DFT results

| crystal | space group | case | method | remark | result |
|---|---|---|---|---|---|
| MgSb₂ | Pna2₁ | - | MACE-MPA-0 (machine-learned potential) | without LO-TO splitting | highest-frequency Γ mode without LO–TO splitting 274 cm^-1 |
| h-Al₂Ti | - | (100) plane strained biaxially by -3% | EAM (force field) | without LO-TO splitting | highest-frequency Γ mode without LO–TO splitting 429 cm^-1 |
| BiAu₂CuSe₄ | I-42m | - | optB88-vdW | doubtful: it includes the strain energy of another functional's geometry | formation energy referenced to the I-42m phases of Cu₃BiSe₄ and Au₃BiSe₄ 0.584 meV/atom |
| SrAc2S2H4 | I4/mmm | - | r2SCAN+D3(BJ)-ATM | - | conduction-band effective mass 0.83 m_e |
| Mn₆N | P-31m | +1.6% biaxial (0001) strain at constant perpendicular cell length | r2SCAN | - | mean nearest-neighbour distance 1.870 Å; shortest center-to-vertex distance in the N coordination polyhedron 1.870 Å; first-shell N bond distance (max.) 1.870 Å |
| GaTi₂Hf | Pmmm | - | PBEsol | - | Poisson's ratio ν_H in the Hill approximation 0.308; longitudinal wave velocity of the polycrystalline aggregate 4.726 km/s; polycrystalline shear wave velocity 2.490 km/s; Θ_D (elastic) 322.3 K |
| Mn₆SiGe₂ | P-62m | - | PBEsol+SOC | - | DOS within ~0.2 eV of E_F 0.812 states/eV per atom; largest single-site spin moment (m_max) 2.916 μB; maximum absolute local orbital moment 0.018 μB |
| YScIn2N4 | R3m | - | PET-OMat-S (machine-learned potential) | - | K_0 160 GPa |
| GaSCl | P2₁/m | - | PET-OMat-S+D3(BJ) (machine-learned potential) | without LO-TO splitting | highest-frequency Γ mode without LO–TO splitting 426 cm^-1 |
| AgCuCl6 | P312 | - | r2SCAN | - | DOS within ~0.2 eV of E_F 0.880 states/eV per atom |
| barium hexafluorostannate | R-3m | - | PBEsol+D3(BJ) | doubtful: it includes the strain energy of another functional's geometry | formation energy from the elements -3.13 eV atom⁻¹ |
| RuNbP | F-43m | - | rSCAN | - | conduction-band effective mass 0.28 m_e |
| Pb2GeSn | P3m1 | -2.4% biaxial strain in the (0001) plane | PBEsol | - | lowest zone-center optical phonon frequency (negative if imaginary) 17.81 cm^-1 |
| MnLiCsTe₂ | I-4m2 | +1.6% biaxial (001) strain at constant perpendicular cell length | r2SCAN | not the ground state | magnetic moment 1.00 μB/atom |
| IrLaAs | I4₁md | (100) plane strained biaxially by +1% | HSE06 | - | DOS within ~0.2 eV of E_F 0.397 states/eV per atom; E_strain 0.623 meV/atom; mean in-plane stress σ_∥ (positive = tensile) 0.965 GPa |
| ZnCdMgSe₃ | P6₃mc | - | r2SCAN | - | conduction-band effective mass 0.14 m_e |
| Cs₂SeF₂Cl₄ | I4/mmm | uniaxially strained by +1.5% along [110] | PBEsol | - | mean atomic volume 28.4 Å^3/atom |
| δ-Sb₂Te | - | +1.5% biaxial (10-10) strain at constant perpendicular cell length | r2SCAN+D4 | - | DOS within ~0.2 eV of E_F 0.061 states/eV per atom |
| HgPdZr₄ | P4/mmm | - | r2SCAN+SOC | - | formation energy from the elements -0.39 eV atom⁻¹ |
| SrCaBi4O8 | Cm | - | HISS | - | calculated energy gap 4.24 eV |
| CsK2Ag3C6 | C2/m | - | PBEsol | doubtful: it relaxed to a cell whose proportions differ from the given one's by over 8% | hole effective mass m_h* harmonically averaged over directions 0.967 m_e; Voigt–Reuss–Hill shear modulus 13.86 GPa; polycrystalline Young's modulus (Hill) 35.92 GPa; ω_max(Γ) of the simulation cell 1976 cm^-1; formation energy referenced to the P4/mmm phases of CsAgC₂ and KAgC₂ 12.67 meV/atom; Poisson's ratio ν_H in the Hill approximation 0.296 |
| In₄PAsSb₂ | R3m | at p = 1.5 GPa | MACE-MPA-0+D3(BJ) (machine-learned potential) | without LO-TO splitting | highest-frequency Γ mode without LO–TO splitting 299 cm^-1 |
| BaLi₄Sb₂ | R-3m | - | PET-OMAD-S (machine-learned potential) | - | mean atomic volume 23.9 Å^3/atom |
| Al₃InN₂As₂ | P3m1 | - | vdW-DF3-opt1 | - | mean atomic volume 17.6 Å^3/atom |
| GaAuZr₆ | Pm-3 | - | BLYP | - | mean atomic volume 21.8 Å^3/atom |
| SiGe | P-3m1 | - | r2SCAN | - | longitudinal wave velocity of the polycrystalline aggregate 6.551 km/s; polycrystalline shear wave velocity 4.005 km/s; Θ_D (elastic) 474.7 K |
| Sc₂Hg₂Au₂TeS₅ | P1 | - | r2SCAN | doubtful: two programs disagree under PBEsol | conduction-band effective mass 0.82 m_e |
| SnCdCu₂S₂Se₂ | Fmm2 | - | PET-OMat-S (machine-learned potential) | - | K_0 57 GPa |
| Au₃Sr | R-3m | - | LDA | doubtful: it includes the strain energy of another functional's geometry | formation energy from the elements -0.47 eV atom⁻¹ |
| AuSBr | P-1 | - | r2SCAN+D3(BJ) | - | calculated energy gap 0.44 eV |
| Ni₂Nb | I4/mmm | - | r2SCAN | without LO-TO splitting | highest-frequency Γ mode without LO–TO splitting 242 cm^-1 |
| orthorhombic lead bromide | - | at p = 6 GPa | r2SCAN | - | first-shell Pb bond distance (max.) 3.111 Å; volume strain ε_V -14.97 % |